{"formula": "MgMn", "sg": "Pm-3m", "case": "on the lattice of LiMg", "xc": "LDA", "magnetic moment per atom [μB per atom]": 1.83}
{"formula": "WZrS4", "sg": "P-6m2, No. 187", "xc": "LDA", "heat of formation [eV atom⁻¹]": -1.17}
{"formula": "La3Si2", "sg": "P4/mbm", "case": "at 2 GPa", "xc": "LDA", "theoretical VBM–CBM gap [eV]": 0.00}
{"formula": "ZnSn3O4", "sg": "C2/m, No. 12", "xc": "LDA", "electron band mass [m_0]": 0.52}
{"formula": "Co5Fe3B4", "sg": "Amm2, No. 38", "xc": "PET-OMat-S (machine-learned potential)", "frequency of the lowest Γ-point optical mode (negative values denote imaginary frequencies) [cm⁻¹]": 139.0}
{"formula": "Ni2PAs", "sg": "P-6m2, No. 187", "case": "+1% biaxial strain in the (0001) plane", "xc": "r²SCAN", "density of states within about 0.2 eV of the Fermi energy [states/eV per atom]": 0.438}
{"formula": "In5YN6", "sg": "P2/m, No. 10", "xc": "PET-OMAD-S (machine-learned potential)", "bulk modulus K [GPa]": 161}
{"formula": "TaWS2Se2", "sg": "P3m1", "case": "-1.5% biaxial strain in the (0001) plane", "xc": "PBE+D3(BJ)", "density of states within about 0.2 eV of the Fermi energy [states/eV per atom]": 0.434, "ΔE vs. the undeformed cell [meV/atom]": 7.227, "average in-plane stress (σ_xx + σ_yy)/2 (tensile > 0) [GPa]": -3.947}
{"formula": "SnSSe", "case": "2D sheet, +1% biaxial strain in its plane", "xc": "SCAN", "remark": "doubtful", "electron affinity χ [eV]": 5.46}
{"formula": "WCrN2", "sg": "P-62m, No. 189", "xc": "revPBE", "density of states within about 0.4 eV of the Fermi energy [states/eV per atom]": 0.505, "spin polarization near the Fermi level [%]": 38.70, "maximum site-projected spin moment [μ_B]": 1.461}
{"formula": "PbCdSe2", "sg": "R-3m, No. 166", "xc": "GGA-PBEsol", "V/N [Å3/atom]": 25.3}
{"formula": "FeSi", "sg": "Fm-3m", "experiment": "FeSi (P213): formation enthalpy = -76.9 kJ/mol (298 K)", "xc": "RPBE", "remark": "not the ground state", "heat of formation [eV atom⁻¹]": 0.29}
{"formula": "Al4AsSb3", "sg": "P-43m, No. 215", "xc": "PET-OMat-S (machine-learned potential)", "frequency of the lowest Γ-point optical mode (negative values denote imaginary frequencies) [cm⁻¹]": 67.35}
{"formula": "NiFe3B2", "sg": "Fmm2, No. 42", "case": "+1% biaxial strain in the (001) plane", "xc": "PET-OMat-S (machine-learned potential)", "V/N [Å3/atom]": 9.1}
{"formula": "Sn4InCuAu2", "sg": "Pmn2_1, No. 31", "case": "at 1 GPa", "xc": "GGA-PBEsol", "density of states within about 0.4 eV of the Fermi energy [states/eV per atom]": 0.389}
{"formula": "L10 PdNi", "xc": "WC", "magnetic moment per atom [μB per atom]": 0.53}
{"formula": "CSi2N4", "sg": "P21/m", "xc": "GGA-PBEsol", "hole conductivity effective mass (directional harmonic mean) [m_0]": 1.018}
{"formula": "BaGeZr2O6", "sg": "Pmm2, No. 25", "xc": "SevenNet-l3i5 (machine-learned potential)", "remark": "without LO-TO splitting", "highest Γ-point phonon frequency [cm⁻¹]": 680}
{"formula": "ZrTiO4", "sg": "Pc", "case": "+1.5% uniaxial strain along [100], other dimensions held", "xc": "GGA-PBEsol", "remark": "doubtful", "electron band mass [m_0]": 1.81}
{"formula": "TiZrTaS6", "case": "2D sheet", "xc": "MACE-MPA-0 (machine-learned potential)", "heat of formation [eV atom⁻¹]": -1.28}
{"formula": "cubic GeSe", "xc": "rev-vdW-DF2", "G_Hill [GPa]": 44.27, "Hill-averaged Young's modulus [GPa]": 106.4, "elastic constant C11 [GPa]": 167.9, "elastic constant C12 [GPa]": 5.31, "elastic constant C44 [GPa]": 28.75, "Poisson's ratio from the Hill-averaged bulk and shear moduli": 0.202}
{"formula": "TaNb3Si2C6", "sg": "P3m1", "xc": "r²SCAN", "ρ [g/cc]": 6.304, "mean NN distance [Å]": 1.995, "cell parameter a [Å]": 3.278, "lattice constant c [Å]": 16.64, "average of the 4 shortest interatomic distances from the Ta site [Å]": 2.076}
{"formula": "AlPtW6", "sg": "Pm-3, No. 200", "xc": "revPBE", "density of states within about 0.2 eV of the Fermi energy [states/eV per atom]": 0.435}
{"formula": "AsP", "case": "sheet, -1.5% biaxial strain in its plane", "xc": "GGA-PBEsol", "electron affinity χ [eV]": 4.06}
{"formula": "VTaO5", "sg": "P2_1/m, No. 11", "case": "+3% biaxial strain in the (010) plane, other dimensions held", "xc": "r²SCAN", "hole conductivity effective mass (directional harmonic mean) [m_0]": 2.570, "ΔE vs. the undeformed cell [meV/atom]": 21.98, "average in-plane stress (σ_xx + σ_yy)/2 (tensile > 0) [GPa]": 8.564}
{"formula": "PbCu2O2", "sg": "C2/c, No. 15", "case": "-1.5% biaxial strain in the (010) plane", "xc": "SCAN", "electron band mass [m_0]": 0.41}
{"formula": "Co4NbTa", "sg": "R-3m, No. 166", "case": "spins ferromagnetic", "xc": "r²SCAN", "magnetic moment per atom [μB per atom]": 1.04}
{"formula": "AlGa3N4", "sg": "P-43m, No. 215", "case": "+1% uniaxial strain along [111], other dimensions held", "xc": "GGA-PBE", "remark": "without LO-TO splitting", "highest Γ-point phonon frequency [cm⁻¹]": 670}
{"formula": "thiospinel Co2NiS4", "case": "-0.75% biaxial strain in the (001) plane", "xc": "GGA-PBEsol", "ρ [g/cc]": 5.251, "mean NN distance [Å]": 2.152, "distance from nickel to the closest atom in its first coordination shell [Å]": 2.129, "maximum distance from Ni to its first-shell neighbors [Å]": 2.129, "(001) out-of-plane strain [%]": 0.658}
{"formula": "SnCuO2", "sg": "P4mm, No. 99", "xc": "r²SCAN+rVV10", "heat of formation [eV atom⁻¹]": -0.97}
{"formula": "Ru", "sg": "Im-3m", "xc": "GGA-PBEsol", "density of states within about 0.2 eV of the Fermi energy [states/eV per atom]": 1.979, "mean magnitude of the group velocity on the Fermi surface [10⁵ m/s]": 3.632}
{"formula": "CuNaBr2", "sg": "P4/mmm, No. 123", "xc": "GGA-PBE", "V/N [Å3/atom]": 23.0}